Computed values

formula, space group, system, theory, substitution energy [eV]
hexagonal SrCu, P6_3/mmc, "palladium-on-copper substitution (PdCu) (site 2 of 2), 1 in 16", GGA-PBEsol, -0.97